Simulation summary

Within r2SCAN+rVV10, AgSbCl6 (C2/m, monoclinic) is found to have a principal component of the electric field gradient at the silver site of 9.01 ×10²¹ V/m², an asymmetry parameter η of the Ag EFG tensor of 0.33, a principal component of the electric field gradient at the antimony site of -2.73 ×10²¹ V/m², an asymmetry parameter η of the Sb EFG tensor of 0.55, a size of the Sb NMR quadrupolar coupling C_Q of 35.9 MHz and a highest nuclear quadrupole resonance frequency of antimony of 10.2 MHz.
BaRhO3 (barium rhodate) (P63/mmc, hexagonal) was studied in r2SCAN, where its principal component of the electric field gradient at the oxygen site equals -9.55 ×10²¹ V/m², its asymmetry parameter η of the O EFG tensor equals 0.03, its size of the O NMR quadrupolar coupling C_Q equals 5.91 MHz and its highest nuclear quadrupole resonance frequency of oxygen equals 1.77 MHz.
Sc2Rh4InGa (P4/mmm, tetragonal) was studied in r2SCAN, where its principal component of the electric field gradient at the rhodium site equals -0.27 ×10²¹ V/m², its asymmetry parameter η of the Rh EFG tensor equals 0.82, its principal component of the electric field gradient at the indium site equals 0.33 ×10²¹ V/m², its asymmetry parameter η of the In EFG tensor equals 0.00, its size of the In NMR quadrupolar coupling C_Q equals 6.10 MHz and its highest nuclear quadrupole resonance frequency of indium equals 1.02 MHz.
LiBC (lithium borocarbide) (P63/mmc, hexagonal) was studied in r2SCAN, where its principal component of the electric field gradient at the lithium site equals -0.08 ×10²¹ V/m², its asymmetry parameter η of the Li EFG tensor equals 0.00, its size of the Li NMR quadrupolar coupling C_Q equals 0.077 MHz, its highest nuclear quadrupole resonance frequency of lithium equals 0.038 MHz, its principal component of the electric field gradient at the boron site equals 2.90 ×10²¹ V/m² and its asymmetry parameter η of the B EFG tensor equals 0.00.
MnSiF6 (manganese hexafluorosilicate) (R-3, rhombohedral) was studied in r2SCAN+U, where its principal component of the electric field gradient at the fluorine site equals 13.8 ×10²¹ V/m² and its asymmetry parameter η of the F EFG tensor equals 0.15.
Within r2SCAN+rVV10, LiInI2 (Pnma, orthorhombic) is found to have a principal component of the electric field gradient at the lithium site of 0.037 ×10²¹ V/m², an asymmetry parameter η of the Li EFG tensor of 0.56, a size of the Li NMR quadrupolar coupling C_Q of 0.036 MHz, a highest nuclear quadrupole resonance frequency of lithium of 0.019 MHz, a principal component of the electric field gradient at the indium site of 3.33 ×10²¹ V/m² and an asymmetry parameter η of the In EFG tensor of 0.02.
Within r2SCAN, Ba3YAl2O8 (P2/c, monoclinic) is found to have a principal component of the electric field gradient at the yttrium site of -5.97 ×10²¹ V/m², an asymmetry parameter η of the Y EFG tensor of 0.56, a principal component of the electric field gradient at the aluminum site of -0.48 ×10²¹ V/m², an asymmetry parameter η of the Al EFG tensor of 0.57, a size of the Al NMR quadrupolar coupling C_Q of 1.71 MHz and a highest nuclear quadrupole resonance frequency of aluminum of 0.485 MHz.
Within r2SCAN+rVV10, GdCBr (C2/m) is found to have a principal component of the electric field gradient at the gadolinium site of -12.9 ×10²¹ V/m², an asymmetry parameter η of the Gd EFG tensor of 0.15, a size of the Gd NMR quadrupolar coupling C_Q of 397 MHz, a highest nuclear quadrupole resonance frequency of gadolinium of 199 MHz, a principal component of the electric field gradient at the carbon site of -4.79 ×10²¹ V/m² and an asymmetry parameter η of the C EFG tensor of 0.09.
Within r2SCAN, SrCu3Si (Imma, orthorhombic) is found to have a principal component of the electric field gradient at the strontium site of -2.06 ×10²¹ V/m², an asymmetry parameter η of the Sr EFG tensor of 0.84, a size of the Sr NMR quadrupolar coupling C_Q of 15.2 MHz, a highest nuclear quadrupole resonance frequency of strontium of 2.38 MHz, a principal component of the electric field gradient at the silicon site of 1.33 ×10²¹ V/m² and an asymmetry parameter η of the Si EFG tensor of 0.17.
Within r2SCAN+U, CaCrGe2O6 (P21/c, monoclinic) is found to have a principal component of the electric field gradient at the calcium site of -3.42 ×10²¹ V/m², an asymmetry parameter η of the Ca EFG tensor of 0.27, a size of the Ca NMR quadrupolar coupling C_Q of 3.38 MHz, a highest nuclear quadrupole resonance frequency of calcium of 0.718 MHz, a principal component of the electric field gradient at the chromium site of -2.66 ×10²¹ V/m² and an asymmetry parameter η of the Cr EFG tensor of 0.18.
Within r2SCAN+U, Sr3Mn2NbO9 (P-3m1, trigonal) is found to have a principal component of the electric field gradient at the manganese site of -3.13 ×10²¹ V/m², an asymmetry parameter η of the Mn EFG tensor of 0.02, a size of the Mn NMR quadrupolar coupling C_Q of 25.0 MHz, a highest nuclear quadrupole resonance frequency of manganese of 7.50 MHz, a principal component of the electric field gradient at the niobium site of -4.87 ×10²¹ V/m² and an asymmetry parameter η of the Nb EFG tensor of 0.17.
Sr3Pt8Ge (R3m, rhombohedral) was studied in r2SCAN, where its principal component of the electric field gradient at the germanium site equals -10.4 ×10²¹ V/m², its asymmetry parameter η of the Ge EFG tensor equals 0.00, its size of the Ge NMR quadrupolar coupling C_Q equals 49.3 MHz and its highest nuclear quadrupole resonance frequency of germanium equals 8.22 MHz.
Within r2SCAN+rVV10, Ag3BO3 (silver orthoborate) (P63/mmc, hexagonal) is found to have a principal component of the electric field gradient at the silver site of -15.6 ×10²¹ V/m², an asymmetry parameter η of the Ag EFG tensor of 0.88, a principal component of the electric field gradient at the boron site of 2.58 ×10²¹ V/m², an asymmetry parameter η of the B EFG tensor of 0.00, a size of the B NMR quadrupolar coupling C_Q of 2.53 MHz and a highest nuclear quadrupole resonance frequency of boron of 1.26 MHz.
Within r2SCAN, Y2ScC2 (C2/m, monoclinic) is found to have a principal component of the electric field gradient at the scandium site of -10.2 ×10²¹ V/m², an asymmetry parameter η of the Sc EFG tensor of 0.88, a size of the Sc NMR quadrupolar coupling C_Q of 54.3 MHz and a highest nuclear quadrupole resonance frequency of scandium of 10.7 MHz.
LiPaGeS4 (Imma, orthorhombic) was studied in r2SCAN, where its principal component of the electric field gradient at the germanium site equals 2.06 ×10²¹ V/m², its asymmetry parameter η of the Ge EFG tensor equals 0.57, its size of the Ge NMR quadrupolar coupling C_Q equals 9.78 MHz and its highest nuclear quadrupole resonance frequency of germanium equals 1.59 MHz.
K2MoBr5Cl (C2, monoclinic) was studied in r2SCAN+U+rVV10, where its principal component of the electric field gradient at the molybdenum site equals -13.2 ×10²¹ V/m², its asymmetry parameter η of the Mo EFG tensor equals 0.20, its size of the Mo NMR quadrupolar coupling C_Q equals 7.02 MHz, its highest nuclear quadrupole resonance frequency of molybdenum equals 2.09 MHz, its principal component of the electric field gradient at the chlorine site equals 10.2 ×10²¹ V/m² and its asymmetry parameter η of the Cl EFG tensor equals 0.65.